crystal; symmetry; system; method; result
Ga3AlPAs3(11-20) slab; P3m1, #156; t_film = 4.0 Å; DFT-HSE06; calculated smallest direct gap 2.659 eV
VSe2H; R3m, #160; 2D form, 2 monolayers; r2SCAN+D3(BJ); calculated smallest direct gap 1.907 eV
Ga2AlP3(100) slab; C2, #5; t_film = 11.6 Å; HSE06@PBE; calculated smallest direct gap 1.935 eV
KSrSb(11-20) slab; P63/mmc, #194; t_film = 11.5 Å; DFT-PBEsol; calculated smallest direct gap 0.169 eV
HgP2; Cm; -; HISS+SOC; "calculated smallest direct gap 1.089 eV; hole mass (harmonic mean over directions) 1.008 m_e"
CdClI; P21/m, #11; 2D form, 1L nanosheet; DFT (LDA); calculated smallest direct gap 2.693 eV
WMoSe2Te2; C2/m, #12; 2D form, 1L nanosheet; TASK; calculated smallest direct gap 1.590 eV
Ra2SrPo3; P-3m1, #164; -; HISS; "calculated smallest direct gap 2.556 eV; hole mass (harmonic mean over directions) 0.349 m_e"
AuGaTe3(010) slab; P-1, #2; t_film = 19.2 Å; DFT-HSE06; calculated smallest direct gap 0.379 eV
calcium metaplumbate (CaPbO3); Pnma, #62; (001) surface, t_film = 8.5 Å; DFT-HSE06; calculated smallest direct gap 1.715 eV
Cd2Zn3Se5(100) slab; I-4m2, #119; t_film = 4.1 Å; DFT (LDA); calculated smallest direct gap 2.015 eV
Bi2Sb2S3Se3; Pmc21, #26; 2D form, 2 monolayers; HSE06+D3(BJ); calculated smallest direct gap 1.707 eV